Simulation summary

When a pair made of Ga on a lattice site and Pt on a lattice site in Si (charge 0, spin 1/2, about Cs symmetry, nucleus: Ga with 3 Si at 2.39 to 2.41 Å and 1 Pt at 2.50 Å, part of the defect, 2.5 Å from the atom with the most spin) is calculated with DD-PBE0 on HSE06 geometries, the net spin on the atom (in its Voronoi cell) is 0.017 electrons.
We ran PBEsol on HSE06 geometries on a pair made of an Al substitutional on Si and a F substitutional on O in ZrSiO4 (space group I4_1/amd) (charge -1, spin 1/2, about Cs symmetry, nucleus: Si with 4 O at 1.61 to 1.63 Å, 3.67 Å from the atom with the most spin, mean of 2 alike) and found that its net spin on the atom (in its Voronoi cell) is 0.005 electrons.
When Ni on Si's site in Si2N2O (space group Cmc21) (charge +1, spin 5/2, about C1 symmetry, nucleus: Si with 1 O at 1.61 Å and 3 N at 1.70 to 1.75 Å, 3.06 Å from the atom with the most spin) is calculated with DD-PBE0 on HSE06 geometries, the net spin on the atom (in its Voronoi cell) is 0.005 electrons.
When a pair made of a F substitutional on O and a N substitutional on O in HfZrO4 (space group Pc) (polar orthorhombic phase, Hf and Zr in alternate (001) planes, charge -1, spin 1/2, on the O site with 1 Hf and 2 Zr at a mean 2.11 Å and the O site with 2 Hf and 2 Zr at a mean 2.19 Å, about C1 symmetry, nucleus: Hf with 7 O at 2.06 to 2.23 Å, 3.38 Å from the atom with the most spin) is calculated with PBEsol on HSE06 geometries, the net spin on the atom (in its Voronoi cell) is 0.026 electrons.
When vanadium (V, which isn't a vacancy) on Ga's site in beta-Ga2O3 (space group C2/m) (charge 0, spin 1, on the Ga site with 6 O at a mean 2.00 Å, about Cs symmetry, nucleus: V with 6 O at 1.95 to 2.09 Å, part of the defect and with the most spin) is calculated with r2SCAN on HSE06 geometries, the net spin on the atom (in its Voronoi cell) is 1.841 electrons.
When Al on C's site next to B on C's site in C (space group Fd-3m) (charge +1, spin 1/2, about Cs symmetry, nucleus: C with 4 C at 1.50 to 1.55 Å, 1.5 Å from the atom with the most spin) is calculated with r2SCAN on HSE06 geometries (remark: probably depends on the cell's size), the net spin on the atom (in its Voronoi cell) is 0.009 electrons.
When a pair made of a Ca substitutional on Hf and a Zr substitutional on Hf in monoclinic HfO2 (charge -1, spin 1/2, about C1 symmetry, nucleus: Hf with 7 O at 1.97 to 2.27 Å, 2.12 Å from the atom with the most spin) is calculated with r2SCAN on HSE06 geometries (remark: this charge is never the stable one), the net spin on the atom (in its Voronoi cell) is -0.011 electrons.
We ran r2SCAN on HSE06 geometries on a pair made of Si on the C site and Si on the C site in 4H-SiC (4H polytype, charge +1, spin 1/2, on the hexagonal site of C and the hexagonal site of C, about Cs symmetry, nucleus: C with 4 Si at 1.81 to 1.92 Å, 3.21 Å from the atom with the most spin) and found that its net spin on the atom (in its Voronoi cell) is 0.022 electrons.
When interstitial Ir in quartz (SiO2) (space group P3_221) (charge 0, spin 1/2, about C1 symmetry, nucleus: Si with 4 O at 1.61 to 1.63 Å, 2.67 Å from the atom with the most spin) is calculated with PBEsol on HSE06 geometries, the net spin on the atom (in its Voronoi cell) is 0.001 electrons.
When a pair made of a F substitutional on O and a La substitutional on Al in sapphire (Al2O3) (charge 0, spin 1/2, about C1 symmetry, nucleus: F with 1 Al at 1.75 Å and 1 La at 2.22 Å, part of the defect, 2.72 Å from the atom with the most spin) is calculated with HSE06 (remark: this charge is never the stable one), the net spin on the atom (in its Voronoi cell) is 0.126 electrons, the net s spin on the atom (in its PAW sphere) is 0.006 electrons and the net p spin on the atom (in its PAW sphere) is 0.040 electrons.
We ran DD-PBE0 on HSE06 geometries on vanadium (V, which isn't a vacancy) on Hf's site in HfSiO4 (space group I41/amd) (charge 0, spin 1/2, about D2d symmetry, nucleus: Hf with 8 O at 2.11 to 2.27 Å, 3.58 Å from the atom with the most spin, mean of 4 alike) and found that its net spin on the atom (in its Voronoi cell) is 0.000 electrons.
We ran HSE06 on a pair made of a Ga substitutional on Zr and a Ta substitutional on Zr in baddeleyite (ZrO2) (charge -1, spin 1/2, about C1 symmetry, nucleus: Zr with 7 O at 2.04 to 2.28 Å, 3.42 Å from the atom with the most spin) and found that its net spin on the atom (in its Voronoi cell) is 0.007 electrons, its net s spin on the atom (in its PAW sphere) is 0.003 electrons and its net d spin on the atom (in its PAW sphere) is 0.005 electrons.